DFT results

| compound | symmetry | system | method | remark | pair association energy (negative favors association) [eV] |
|---|---|---|---|---|---|
| Zr2Rh25 | R-3m | far pair | GFN1-xTB (tight binding) | - | -0.181 |
| Al2ZnPdAg8 | P4mm | dopant pair: middle | r2SCAN | doubtful | -0.170 |
| Cd4Zn3SeS6 | C2 | far pair | PET-MAD-S 1.6+D3(BJ) (machine-learned potential) | - | -0.020 |
| MoGe5N8 | Pmma | small pair separation | PBEsol | doubtful | -1.740 |
| GaIn7GeP7 | P1 | small pair separation | r2SCAN+D3(BJ) | - | -0.430 |
| In12Ga3Si2N13 | P1 | close pair | r2SCAN+D4 | - | -2.942 |
| Al4Pt11Sn | Pm | small pair separation | LDA | doubtful: it includes the strain energy of another functional's geometry | 0.775 |
| BGe5N8 | P1 | small pair separation | r2SCAN | doubtful: the reference from which the result counts may be unsound | -0.075 |
| Fe11Ni2Co2Pt | P1 | close pair | EAM (force field) | - | -0.077 |
| Ti4In9Hg | Pm | far pair | PBEsol | doubtful: the reference from which the result counts may be unsound | 0.020 |
| Ti4Si2CdSb5 | C2 | small pair separation | LDA | doubtful: it includes the strain energy of another functional's geometry | 0.333 |
| Sn5Cu10Te13I2 | P1 | far configuration | BEEF-vdW | doubtful: it includes the strain energy of another functional's geometry | -0.067 |